## bare (110)-oriented molybdenum surface, ordered monolayer of the thiol C11H24S (R-SH → RS* + ½ H2, R = undecyl), 4.77 molecules per square nanometre, with 1 in the computational cell
optB88-vdW on rev-vdW-DF2 geometries results
remark: not checked against measurements
energy change per molecule on reaction of the gas with the uncoated surface (negative if energy is released): -3.57 eV

## bare (0001)-oriented ruthenium surface, ordered monolayer of the alkyne C8H6 (R-C≡CH → RCC* + ½ H2, R = phenyl), 3.97 molecules per square nanometre, with 2 in the computational cell
optB88-vdW on rev-vdW-DF2 geometries results
remark: not checked against measurements
energy change per molecule on reaction of the gas with the uncoated surface (negative if energy is released): -2.78 eV